First-principles data

1. Zn2TeSe [P3m1], Se on Zn's site, site 1b at 1/3 2/3 0.47, in the growth that favours it most: r2SCAN+rVV10 with HSE06 band edges (remark: further charges may be stable) formation energy with Fermi level at valence band top (charge +2) 2.12 eV, formation energy with Fermi level at valence band top (charge +1) 2.17 eV, formation energy with Fermi level at valence band top (charge 0) 2.46 eV, formation energy with Fermi level at valence band top (charge -1) 3.55 eV, formation energy with Fermi level at valence band top (charge -2) 4.45 eV
2. Cr2K2O8Pb (0001) surface [R-3m], top layer K, then 3 O: r²SCAN computed gap at face 2.65 eV
3. tetragonal O3SrTi, interstitial La diffusion, charge state +3: r²SCAN (remark: In r2SCAN a form with the displaced host atom further from the guest, or the host further rearranged, lies up to 0.8 eV below the lowest compact form) migration barrier (in all three dimensions) 1.70 eV
4. Cs3La(N3)6 [P-1], (001) surface, ending in N over N and CsN: r²SCAN tensile surface stress averaged over directions 0.0 N/m
5. N3ScW [P21/m], C_N, Wyck. 2e, frac. coords [0.63, 0.25, 0.11]: HSE transition level above valence band (0/-1) 0.93 eV, transition level below conduction band (0/-1) 1.66 eV
6. CoNa4O4 (10-1) surface [P-1], top layer Na, then NaO: r2SCAN+U moment within spheres of topmost atoms (O) 0.41 μB, moment within spheres of topmost atoms (Co) 2.97 μB
7. B2O5Pb2 [P1], V_O, on the 1a site, fractional coordinates 0.9, 0.43, 0.41: DD-RSH-CAM (remark: further charges may be stable) transition level above valence band (+2/0) 3.03 eV, transition level below conduction band (+2/0) 1.68 eV, transition level above valence band (0/-2) 4.06 eV, transition level below conduction band (0/-2) 0.66 eV
8. La10Se19 [P42/n], As_Se, 8g site at (0.07, 0.61, 0.75): r2SCAN+rVV10 with HSE06 band edges (remark: further charges may be stable) transition level above valence band (+1/-1) 0.30 eV, transition level below conduction band (+1/-1) 0.75 eV
9. AlN0.933As0.067 [P63mc], random alloy: r²SCAN mixing energy 108.7 meV/atom, interaction parameter 3.494 eV per shared site, density 3.40 g/cm³, volume above Vegard's law -0.3 %
10. Ag2CuTe4V (111) surface [P-42m], top layer V, then Te, from the bulk band edges: HSE electron affinity 3.35 eV
11. BaS4W (001) surface [P21/c], top layer S, then S and S, from the bulk band edges: HSE ionization potential 6.79 eV
12. Al2CaO4 [P21/m], V_Al⁰, lattice site 2e, (x, y, z) = (0.84, 0.25, 0.89), at the Al-rich chemical potential: r²SCAN unrelaxed formation energy 13.34 eV, change of net moment 3 μB
13. cubic O3Sc2, Mg_Sc–V_O center: HSE binding energy (positive if they attract) (Fermi level at mid-gap) 0.98 eV, binding energy (positive if they attract) (Fermi level at the conduction band's bottom) -0.18 eV, binding energy (positive if they attract) (between neutral defects) 4.01 eV
14. FeMnO6Si2 (110) surface [C2/c], top layer O, then Mn, from the bulk band edges: HSE electron affinity 2.73 eV
15. Au3In0.5Sc0.5 [Pmmn], random alloy: r²SCAN formation energy -0.41 eV/atom
16. Th5Bi3 [P63/mcm], (0001) surface, ending in half a plane of Th over Th3Bi3: r2SCAN+rVV10 surface energy 1.10 J/m2
17. AsS6Sb3 [Cmc21]: r2SCAN+rVV10 layer ionisation energy 6.31 eV, layer electron affinity 4.30 eV, layer thickness between outermost nuclei 7.28 Å, layer spacing in the crystal 7.77 Å, shortest contact between layers 3.32 Å
18. C6H16Ag2Cl4N2 (001) surface [P21/c], top layer Cl, then H: r2SCAN+rVV10 tensile surface stress averaged over directions 0.0 N/m
19. γ-O2Te, Fe_Te: DD-RSH-CAM transition level above valence band (+1/0) 0.07 eV, transition level below conduction band (+1/0) 5.10 eV, transition level above valence band (0/-1) 0.26 eV, transition level below conduction band (0/-1) 4.91 eV, transition level above valence band (-1/-2) 3.74 eV, transition level below conduction band (-1/-2) 1.44 eV
20. B4O7Pb [Pmn21], V_B, Wyckoff site 4b, x = 0.25, y = 0.82, z = 0.97, growth conditions minimizing the defect formation energy: r2SCAN with HSE06 band edges (remark: further charges may be stable) formation energy with Fermi level at valence band top (charge -3) 8.97 eV
21. Ba2CaF6 [Immm], K_Ba, at the defect's most favorable μ limit: r2SCAN with HSE06 band edges (remark: further charges may be stable) formation energy with Fermi level in mid gap -1.83 eV
22. Ca2Mg(PO4)2·2H2O [P-1], La on Ca's site, in the growth that favours it most: r2SCAN with HSE06 band edges (remark: further charges may be stable) formation energy with Fermi level in mid gap 1.29 eV
23. Ag2GeHgSe2Te2 (100) surface [C2], top layer Ag, then Te, from the bulk band edges: r2SCAN+rVV10 electron affinity 4.68 eV
24. Wadsley–Roth Nb9O25P [I-4], W_Nb, on the 2a site, fractional coordinates 0, 0, 0: r2SCAN with HSE06 band edges (remark: By its imaginary polar vibration the perfect crystal would distort at 0 K, and these numbers are for the undistorted form) unpaired electrons (charge +1) 0.00, unpaired electrons (charge 0) 1
25. wurtzite AlSb [P63mc], interstitial Al: r2SCAN+rVV10 with HSE06 band edges unpaired electrons (charge +1) 0.00, unpaired electrons (charge 0) 1
26. Ga3InO6 [P-1], Mg_Ga, Wyckoff position 2i (0.42, 0.69, 0.82), at the chemical potential limit that most favours the defect: r2SCAN with HSE06 band edges formation energy with Fermi level at valence band top (charge +1) 1.79 eV, formation energy with Fermi level at valence band top (charge 0) 1.80 eV, formation energy with Fermi level at valence band top (charge -1) 3.10 eV
27. BCoO3 [R-3c], Al_B: r2SCAN with HSE06 band edges transition level above valence band (+1/0) 1.35 eV, transition level below conduction band (+1/0) 1.91 eV, transition level above valence band (0/-1) 2.05 eV, transition level below conduction band (0/-1) 1.22 eV
28. AlN, Be–vacancy pair moving on the Al sublattice, charge state -4: HSE (remark: The guest and the vacancy have formal charges of one sign, so they may repel, and be kept together only by the definition) migration barrier (within the (0 0 1) plane) 2.14 eV, top of the highest hop in which the guest moves 1.82 eV
29. Y2MgCu2 [P4/mbm], (110) surface, ending in half a plane of Mg over Y: r²SCAN work function 3.46 eV
30. InSiTe3 [P-31m], O_Te: HSE transition level above valence band (+2/0) 0.25 eV, transition level below conduction band (+2/0) 0.70 eV
31. beta-N4Si3 [P63/m], C_Si–V_N center: PBE0 (remark: C_Si–v_N(-3) can rearrange into a lower defect; C_Si–v_N can rearrange into a lower defect) transition level above valence band (-2/-3) 5.15 eV
32. C8H6Br2Cl2CuN4 [P21/c], (011) surface, ending in Cl over N, half a plane of C2H2, C, Cl and C, from the bulk band edges: HSE ionization potential 6.73 eV